Measurements on As2SSe2 (amorphous) find an optical gap of 1.62 eV (298 K, photon energy where absorption coefficient is about 8 cm-1, optical transmission).
Q: What does HSE06+D3(BJ) give for As2SSe2 (C2/m)?
A: The calculated band gap is 1.12 eV.

Q: What does PBEsol give for CaCsRbH₄ (I4mm)?
A: The lowest optical phonon at the zone centre (negative if imaginary) is 53.92 cm⁻¹, the mean electronic relative permittivity is 3.269, the long-wavelength refractive index (mean over directions) is 1.808 and the birefringence (extraordinary less ordinary index) is -0.018.

Q: What does HISS give for ScBaSiF (P4/nmm) (+0.75% isotropic strain within the (100) plane) (remark: doubtful: the k-points may have missed a band edge, or a crossing of bands)?
A: The calculated band gap is 1.54 eV.

Task: estimate the MACE-MPA-0 (machine-learned potential) result for MgB₂GeN₄ (I4̄2m).
Answer: volume 8.7 Å³ per atom

Q: What does LDA give for NiRu₅ (P6̄m2)?
A: The density of states within about 0.2 eV of the Fermi level is 0.969 states/eV per atom.

Task: estimate the HISS result for MgBaC₂O₆ (R3̄) (remark: without LO-TO splitting).
Answer: highest zone-center phonon 1543 cm⁻¹

Q: What does PBEsol give for Pt2Mo-type Ni₂V (Immm) (-1.6% isotropic strain within the (001) plane) (remark: without LO-TO splitting)?
A: The highest zone-center phonon is 293 cm⁻¹.

Q: What does r2SCAN give for SrHgIn2Ge (I4mm) (-0.8% biaxial strain in the (110) plane) (remark: doubtful)?
A: The density of states within about 0.2 eV of the Fermi level is 0.285 states/eV per atom.

Q: What does TM give for HfZnLaAs₃ (P2₁/m) (remark: doubtful: it includes the strain energy of another functional's geometry)?
A: The formation energy is -0.96 eV per atom.

Task: estimate the HSEsol result for GaLiCl₄ (I4̄).
Answer: calculated band gap 6.37 eV

Task: estimate the rSCAN result for CuAgCa₂As₂ (P6̄m2) (at the lattice parameters of Sr₂AgCuAs₂).
Answer: calculated band gap 0.00 eV

Q: What does mBEEF give for InPd (Pm3̄m) (+1.6% [110] uniaxial strain)?
A: The density of states within about 0.2 eV of the Fermi level is 0.308 states/eV per atom, the mean Fermi velocity is 11.19 10⁵ m/s, the energy relative to the unstrained cell is 1.105 meV/atom and the uniaxial stress, positive in tension is 1.780 GPa.